First-principles data

rhombohedral Na2Li2SrP2 [#166] by r2SCAN+D3(BJ)-ATM => theoretical minimum direct band gap 1.811 eV
tetragonal MgTiZn6 [#123], point defect Ca_Mg, 1/4 substitution by MACE-MPA-0 (machine-learned potential) => substitutional energy 0.2 eV
monoclinic Y8C4Bi [#12], neutral point defect V_Y (site 4 of 4), 26 atoms/cell by HSE12s => electronic DOS in a window of about ±0.4 eV centered on the Fermi energy 0.489 states/eV per atom
H3OBr, neutral point defect V_Br in a sheet, 35 atoms/cell by DFT (r2SCAN) (remark: doubtful) => electron affinity (EA) 2.8 eV
WRh2Cu, film, in (100) orientation,, thickness ≈ 8 Å, indexed as {110} in the underlying tetragonal cell, Co substituted for the outermost Cu by DFT (r2SCAN) (remark: doubtful) => E_vac − E_F 4.9 eV
tetragonal Sr2Au4ZnGe3 [#115], neutral point defect Ge_i, 30 atoms/cell by DFT (r2SCAN) => displacement d_max of the most displaced host atom 1.466 Å
SrBi2O6 [P-31m] by r2SCAN+rVV10 => conduction-band effective mass 0.40 m_0
rutile TiO2 [P42/mnm], Sr substituting for Ti, 1 in 16 by DFT (r2SCAN) => cell length a 4.649 Å, c 3.010 Å, average distance from the dopant site to its 6 nearest neighbors 2.336 Å, atomic volume change ΔΩ/Ω_0 4.190 %
Fe4PtNi3 [R3m], (11-20) surface, 3.8 Å film by DFT (r2SCAN) => E_vac − E_F 4.3 eV
tetragonal ZrVGe [#139] by hybrid DFT (HSE06) => electronic DOS in a window of about ±0.2 eV centered on the Fermi energy 0.402 states/eV per atom
monoclinic AgNCO [#11], point defect Se_O, 1/8 substitution by r2SCAN+D3(BJ) => cell length a 3.376 Å, b 6.295 Å, c 5.645 Å, mean distance between the dopant and the closest atom 1.747 Å, atomic volume change ΔΩ/Ω_0 5.486 %
MgCo3Al2, film, in (110) orientation,, ca. 8 Å thick, outermost aluminum exchanged for thallium by DFT (LDA) => electronic DOS in a window of about ±0.2 eV centered on the Fermi energy 1.256 states/eV per atom, spin polarization P close to the Fermi level -53.47 %, largest on-site spin moment 0.839 Bohr magnetons
monoclinic LiZnCl3 [#12], two-dimensional (2D) nanosheet, 1 layer thick by rVV10 => cleavage energy 0.3 J/m^2
cubic Ba4Cu3O6Se [#229], neutral point defect V_O, 28 atoms/cell by HISS+SOC => electronic DOS in a window of about ±0.4 eV centered on the Fermi energy 0.174 states/eV per atom
trigonal HfTa3C2 [#164] by DFT-PBEsol => electronic DOS in a window of about ±0.4 eV centered on the Fermi energy 0.540 states/eV per atom, shear modulus (VRH average) 104.2 GPa, E_Hill 271.6 GPa, elastic stiffness coefficient c11 469.6 GPa, elastic stiffness coefficient c12 116.8 GPa, elastic stiffness coefficient c13 109.5 GPa
HfZrTiTe3Se3 [Cm] by r2SCAN+rVV10 (remark: doubtful: it includes the strain energy of another functional's geometry) => enthalpy of formation -1.2 eV atom⁻¹
triclinic Ca3Ni3Ga8 [#2] by DFT (r2SCAN) => electronic DOS in a window of about ±0.4 eV centered on the Fermi energy 0.332 states/eV per atom
CaFAt [P4/nmm] by rVV10 => conduction-band effective mass 0.22 m_0
monoclinic ordered CdSe0.25Te0.75 [#7], point defect S_Te (site 2 of 3), 1/12 substitution by DFT-PBEsol => substitutional energy -0.4 eV
rhombohedral ScNi3PtAu [#160] by DFT-PBEsol => speed of sound (shear waves, polycrystal) 2.625 km s⁻¹, Debye temperature Θ_D from the average sound velocity 365.0 K
monoclinic ScInCrF6 [#5], (100) surface, t_film = 8.7 Å by DFT (r2SCAN) => largest on-site spin moment 3.187 Bohr magnetons
Hf3Zr2Se10 [C2/m], sheet, 1 layer by rev-vdW-DF2 => electron affinity (EA) 5.3 eV
Mg2RhAu [Fm-3m], Mn substituting for Rh, 1 in 8 by DFT-PBEsol => substitutional energy 1.7 eV
Ni6Sb [P4/mmm], neutral Ni-on-Sb antisite, 28-atom cell by DFT (r2SCAN) => mean outward relaxation of the nearest neighbours around the defect -0.045 Å, displacement d_max of the most displaced host atom 0.045 Å
PuCl3 [P63/m] by DFT (r2SCAN) => magnetic moment 1.2 μB/atom
VSn2, (0001) film, about 7 Å thick by TASK => electronic DOS in a window of about ±0.2 eV centered on the Fermi energy 0.541 states/eV per atom, spin polarization P close to the Fermi level -5.21 %, largest on-site spin moment 2.855 Bohr magnetons
orthorhombic ScMo2Al2In2 [#44] by MS0 => enthalpy of formation -0.2 eV atom⁻¹
hexagonal Zr6NiGa2 [#189] by DFT-PBEsol => electronic DOS in a window of about ±0.4 eV centered on the Fermi energy 1.043 states/eV per atom
ζ-Fe2N-type CV2, (001) surface, t_film = 5.0 Å by TASK => electronic DOS in a window of about ±0.2 eV centered on the Fermi energy 0.500 states/eV per atom
Sr2Ru3O8 [C2/m], neutral Sr vacancy, 26-atom cell by DFT (r2SCAN) (remark: doubtful) => electronic DOS in a window of about ±0.4 eV centered on the Fermi energy 0.346 states/eV per atom, spin polarization P close to the Fermi level -23.72 %, total magnetic moment per cell 8.415 Bohr magnetons, largest on-site spin moment 1.435 Bohr magnetons
MgCuAs, film, in (11-20) orientation,, film thickness ~8 Å, plane indexed on the ordered lattice, Hg replacing the outermost Mg atoms by HSEsol+SOC => electron affinity (EA) 4.4 eV
BaMg2AgGa [I4mm] by DFT (r2SCAN) => electronic DOS in a window of about ±0.2 eV centered on the Fermi energy 0.698 states/eV per atom, shear modulus (VRH average) 13.61 GPa, E_Hill 36.60 GPa, elastic stiffness coefficient c11 69.47 GPa, elastic stiffness coefficient c12 17.07 GPa, elastic stiffness coefficient c13 33.47 GPa